Relaxed structures from a DFT study of W on Hf's site next to a vacancy of O in HfZrO4 (Pc); polar orthorhombic phase, Hf and Zr in alternate (001) planes, on the O site with 2 Hf and 2 Zr at a mean 2.19 Å

They can include metastable forms, forms that only their symmetry keeps from distorting, and reference structures, such as a clean host or a free molecule. Many lattices were held, and may come from another functional. Learned potentials proposed many of the starting structures, and made any amorphous part.

A supercell with the defect (23 Hf, 95 O, 1 W and 24 Zr atoms, charge +3, net moment 1 μB), relaxed in HSE06:
143
Lattice="-5.2731 -10.1022 5.0861 -5.25 5.0511 -10.1482 5.2808 -5.0511 -10.1641" pbc="T T T"
Zr -0.103 -1.136 -17.818
O -1.371 0.195 -16.591
O -1.383 -4.859 -16.485
O -0.683 -2.17 -15.988
Hf 0.177 -3.865 -15.275
Hf -2.417 -1.183 -15.271
Hf -2.385 -6.19 -15.19
W -4.914 -8.796 -15.138
O -1.169 -4.868 -13.971
O -3.8 -0.207 -13.978
O -1.186 0.189 -14.01
O -3.807 -5.248 -13.946
O 0.719 -2.848 -13.459
O -1.896 -2.178 -13.457
O -4.564 -7.953 -13.382
O -1.877 -7.221 -13.416
O -4.539 -2.888 -13.423
Zr 2.375 -3.768 -12.772
Zr -2.706 -8.901 -12.651
Zr -0.101 -6.237 -12.686
Zr -2.755 -3.851 -12.681
Zr -0.17 -1.144 -12.691
Zr -2.766 1.161 -12.718
Zr -5.409 -6.199 -12.637
O -4.006 -10.28 -11.433
O -1.377 -9.922 -11.398
O 1.411 -5.251 -11.416
O -4.005 -5.219 -11.395
O -1.333 -4.857 -11.416
O -4.029 -0.133 -11.407
O -1.413 0.19 -11.405
O -3.468 2.34 -11.003
O -3.325 -7.892 -10.879
O -5.975 -7.244 -10.861
O -0.682 -7.237 -10.889
O 1.958 -2.86 -10.917
O -3.345 -2.831 -10.889
O -5.986 -2.192 -10.859
O -0.702 -2.195 -10.885
Hf -2.446 -11.274 -10.156
Hf -5.049 -8.912 -10.155
Hf 0.186 -8.939 -10.176
Hf 0.206 -3.867 -10.152
Hf -5.083 1.205 -10.154
Hf -2.421 -6.21 -10.143
Hf -5.065 -3.87 -10.131
Hf -2.44 -1.181 -10.127
Hf 2.681 -6.403 -9.98
O 4.111 -4.88 -9.197
O -3.82 -10.282 -8.882
O -1.185 -9.89 -8.882
O -3.819 -5.23 -8.882
O 1.426 -5.188 -8.862
O -6.46 -4.859 -8.867
O -1.182 -4.862 -8.89
O -3.838 -0.13 -8.91
O -6.472 0.209 -8.88
O -1.192 0.184 -8.84
O -1.9 -12.252 -8.353
O 0.797 -7.85 -8.447
O -7.182 -7.246 -8.361
O -1.909 -7.245 -8.363
O -4.55 -2.855 -8.359
O 0.716 -2.822 -8.398
O -4.524 2.242 -8.399
O -4.542 -7.929 -8.345
O 3.36 -7.224 -8.272
O -7.205 -2.164 -8.326
O -1.934 -2.171 -8.337
Zr -0.133 -11.253 -7.679
Zr 2.469 -8.955 -7.587
Zr -2.78 -8.923 -7.588
Zr -5.428 -6.249 -7.605
Zr -0.171 -6.244 -7.61
Zr -8.05 -3.861 -7.606
Zr -2.793 -3.867 -7.599
Zr 2.468 -3.819 -7.61
Zr -5.418 -1.186 -7.616
Zr -0.162 -1.191 -7.561
Zr -2.78 1.162 -7.571
O -4.057 -0.172 -6.353
O -4.058 -10.289 -6.31
O 1.221 -10.332 -6.328
O -1.406 -10.07 -6.316
O 1.229 -5.255 -6.342
O -4.081 -5.227 -6.328
O -9.594 -5.026 -6.323
O -6.772 -4.921 -6.31
O -1.422 -4.903 -6.333
O -1.423 0.178 -6.218
O -0.702 -12.599 -5.781
O -3.357 -7.926 -5.791
O 1.912 -7.934 -5.802
O -6.004 -7.276 -5.779
O -0.739 -7.318 -5.839
O -3.366 -2.851 -5.795
O 1.899 -2.849 -5.842
O -6 -2.214 -5.811
O -0.733 -2.223 -5.794
O -3.353 2.196 -5.786
O -8.581 -2.88 -5.677
Hf -2.454 -6.256 -5.061
Hf -5.094 -3.877 -5.056
Hf 0.174 -3.924 -5.103
Hf -2.52 -11.263 -5.011
Hf -5.085 -8.934 -5.043
Hf 0.187 -8.943 -5.046
Hf -7.679 -6.283 -5.007
Hf -2.467 -1.222 -5.028
O -3.829 -10.273 -3.783
O -1.2 -9.936 -3.804
O -9.061 -5.152 -3.842
O -3.822 -5.246 -3.814
O -6.433 -4.884 -3.778
O -1.179 -4.907 -3.819
O -3.855 -0.165 -3.832
O -1.21 0.2 -3.544
O -1.912 -12.277 -3.274
O -4.552 -7.924 -3.262
O -7.187 -7.245 -3.253
O -1.92 -7.239 -3.262
O -4.532 -2.865 -3.284
O 0.728 -2.912 -3.347
O -1.892 -2.224 -3.291
Zr -2.776 -3.91 -2.556
Zr -2.795 -8.9 -2.49
Zr -5.393 -6.258 -2.507
Zr -0.133 -6.245 -2.522
Zr -0.097 -1.321 -2.544
O -4.027 -5.267 -1.253
O -1.39 -4.843 -1.254
O -4.062 -10.275 -1.214
O -1.403 -9.924 -1.245
O -3.375 -7.918 -0.679
O -5.992 -7.257 -0.688
O -3.364 -2.932 -0.743
O -0.839 -2.06 -0.74
Hf -2.459 -11.283 0.016
Hf -2.449 -6.227 0.006
Hf -5.102 -8.926 0.08
O -3.832 -10.308 1.313
O -3.866 -5.231 1.275
O -4.547 -7.895 1.825
